clean (0001) face of Al2O3 in the alpha phase, surface Al atom (bonded to 3 O, and to F of the adsorbate; 0.2 Å above the adsorbate-free surface's top heavy atom) beside reacted SiMe3F (split into C2H6FSi (on Al and O) and CH3 (on Al)), coverage = 0.73/nm2
functional: HSE06 ΔSCF on r²SCAN+rVV10 geometries
remark: its lab check passed, but had no case like this; other products may be lower
Al 2p3/2 binding energy shift relative to the substrate peak: 0.34 eV

clean NiAl(110) slab, surface Al atom (bonded to 6 Ni and 3 Al, and to F and S of the adsorbate; 0.1 Å above the adsorbate-free surface's top heavy atom) beside reacted SF4 (split into S (on Al and Ni), 2 × F (on Al and Ni) and 2 × F (on Al)), coverage = 1.08/nm2
functional: RPBE ΔSCF on r²SCAN+rVV10 geometries
remark: its lab check passed, but had no case like this; other products may be lower
Al 2p3/2 binding energy shift relative to the substrate peak: 0.85 eV

clean AlN(10-10) slab, surface Al atom (bonded to 3 N, and to C of the adsorbate; 0.1 Å above the adsorbate-free surface's top heavy atom) beside reacted AlMe3 (split into C2H6Al (on Al and N) and CH3 (on Al)), coverage = 1.08/nm2
functional: HSE06 ΔSCF on r²SCAN+rVV10 geometries
remark: its lab check passed, but had no case like this; other products may be lower
Al 2p3/2 binding energy shift relative to the substrate peak: -0.06 eV

clean RuAl(110) slab, surface Al atom (bonded to 6 Ru and 4 Al, and to F and C of the adsorbate; level with the adsorbate-free surface's top heavy atom) beside reacted hexafluorobutadiene (split into 3 × F (on Al and Ru) and C4F3 (on Al and Ru)), coverage = 1.00/nm2
functional: r²SCAN ΔSCF on r²SCAN+rVV10 geometries
remark: its lab check passed, but had no case like this; other products may be lower
Al 2p3/2 binding energy shift relative to the substrate peak: 1.20 eV
initial-state Al 2p3/2 chemical shift referenced to the substrate signal: 1.01 eV
final-state (screening) contribution to the Al 2p3/2 binding energy shift from the substrate line: 0.19 eV